Task: estimate the r²SCAN result for KLa2RuO6 (P21/c).
Answer: electrons per atom (filled shells, K 3p) 5.9, band centre from the valence band top (filled shells, K 3p) -12.14 eV, electrons per atom (filled shells, La 5d) 1.1, band centre from the valence band top (filled shells, La 5d) -2.77 eV, electrons per atom (filled shells, La 4f) 0.2 and band centre from the valence band top (filled shells, La 4f) -1.86 eV

Task: estimate the r²SCAN result for Nb4GaC2S (P-6m2).
Answer: field gradient Vzz (Ga) -14.0 ×10²¹ V/m², field gradient's asymmetry (Ga) 0.00, quadrupole coupling size (Ga) 57.8 MHz, highest NQR line (Ga) 28.9 MHz, field gradient Vzz (C) 0.31 ×10²¹ V/m² and field gradient's asymmetry (C) 0.00

Q: What does r²SCAN+rVV10 give for C15H12FN3O (P21)?
A: The energy of formation is -0.09 eV/atom.

Q: What does r²SCAN give for Ag4SbTe (P4/mmm)?
A: The computed band gap with spin-orbit coupling is 0.00 eV.

Q: What does r²SCAN give for Mg2Rh3Ge (P-3m1)?
A: The field gradient Vzz (Mg) is 0.02 ×10²¹ V/m², the field gradient Vzz (Ge) is -0.40 ×10²¹ V/m², the field gradient's asymmetry (Ge) is 0.00, the quadrupole coupling size (Ge) is 1.89 MHz and the highest NQR line (Ge) is 0.315 MHz.

Task: estimate the r²SCAN result for CaLaCu2 (P63/mmc).
Answer: permittivity at 633 nm (ε1) -6.9 and permittivity at 633 nm (ε2) 12

Q: What does HSE give for TlIn2Br3 (P21/m)?
A: The computed least direct gap is 2.25 eV, the computed band gap with spin-orbit coupling is 2.00 eV and the computed least direct gap with spin-orbit coupling is 2.15 eV.

Task: estimate the r²SCAN result for Ba6SeS5 (C2/m).
Answer: r2SCAN gap without the coupling 2.50 eV